First-principles data

isolated slab with 6 metal-atom layers built from bulk P21/c HfO₂ in the (1̄11) orientation, 2 H₂O per face per 44 Å² cell, with 2 Y substituting Hf and 1 O vacancy in the same cell, dopants in cation layer 2
functional: one-shot HSE06 on r2SCAN+rVV10 orbitals and geometries
remark: the same calculation in r2SCAN+rVV10 missed its lab check
Y seg. energy vs. mid-slab position (favourable when negative): -0.196 eV per Y

Pca2_1 Hf₀.₅Zr₀.₅O₂ (001) slab in vacuum (6 cation layers), polar axis c, Hf and Zr in alternate planes, 1×2 cell, with 2 × (OH⁻ added on the positive face and H⁺ added on the negative face), doped with 1 Y for Hf and 1 interstitial H per 53 Å² cell, dopants in the outermost cation layer at the polarization's positive face
functional: one-shot HSE06 on r2SCAN+rVV10 orbitals and geometries
remark: the same calculation in r2SCAN+rVV10 missed its lab check; includes a lasting rearrangement of the host
Y seg. energy vs. mid-slab position (favourable when negative): -1.143 eV per Y

a free-standing (-111) film of 6 cation layers cut from monoclinic (P21/c) ZrO2, with 2 H2O taken up on each face, doped with 2 Y for Zr and 1 O vacancy per 44 Å² cell, dopants in the second cation layer
functional: one-shot HSE06 on r2SCAN+rVV10 orbitals and geometries
remark: the same calculation in r2SCAN+rVV10 missed its lab check
Y seg. energy vs. mid-slab position (favourable when negative): -0.215 eV per Y